* MoZnAl2 in I4/mmm, #139: PBEsol (remark: without LO-TO splitting) highest zone-center phonon 391 cm-1
* copper gallium oxide in I-42d, #122: HSE06 (remark: doubtful) theoretical band gap 0.41 eV [experiment: CuGaO2 (phase not stated): optical gap = 3.6 eV (direct absorption edge, at F and L points)]
* WRu2Cu in Fm-3m: r²SCAN-L volume 14.0 Å³/atom
* Y2Pt3Zn in R-3m, #166: MACE-MPA-0 (machine-learned potential) volume 18.8 Å³/atom
* ScHfIrPd in F-43m, #216: MACE-MPA-0 (machine-learned potential) (remark: without LO-TO splitting) highest zone-center phonon 216 cm-1
* pentacopper silicide in P-62m, #189: PBEsol bulk modulus 170 GPa
* Ti3Ni3InGa2 in Amm2: SG4 volume 14.2 Å³/atom
* Hf2TaCN2 in I4mm, #107, on the lattice of Hf2ZrCN2: LDA (VWN) density of states within about 0.2 eV of the Fermi level 0.286 states/eV per atom
* cassiterite (tin dioxide): BEEF-vdW theoretical band gap 0.64 eV [experiment: band gap = 3.7 eV (rutile, 0 K)]
* nickel trialuminide in Pmmm, #47: r2SCAN (remark: doubtful: two programs disagree under PBEsol) lattice constant c 5.479 Å
* Sn2TiSe4Te2 in C2/m, #12: HISS density of states within about 0.2 eV of the Fermi level 0.246 states/eV per atom
* Mg2CdZnO4 in P-4m2, #115, +2% biaxial strain in the (001) plane: LDA volume 12.5 Å³/atom